{"compound": "Zr(NEtMe)4 adsorbed on bare Ti(0001)", "system": "coverage 0.64 per nm², intact", "method": "r2SCAN+rVV10", "remark": "may include a change of the slab's magnetic state; the slab's magnetism is unchecked; the slab's magnetism is probably much exaggerated; at best metastable, as a reacted form is lower in r2SCAN+rVV10", "shortest Zr(adsorbate)-Ti(surface) bond length [angstrom]": 2.74, "shortest C(adsorbate)-Ti(surface) bond length [angstrom]": 2.32, "shortest N(adsorbate)-Ti(surface) bond length [angstrom]": 2.27, "shortest H(adsorbate)-Ti(surface) bond length [angstrom]": 1.98, "maximum adsorption-induced Zr–N bond length change [angstrom]": 0.254, "maximum adsorption-induced C–H bond length change [angstrom]": 0.050}